amorphous InGaZnO4 of low density (5.53 g/cm³), O atom (bonded to 3 In and 1 Ga at 1.96 to 2.23 Å), defect-free, quenched sample 8 by LAK on r²SCAN geometries (remark: such values missed their lab check; a learned potential made the glass) -> C_Q(¹⁷O) -1.83 MHz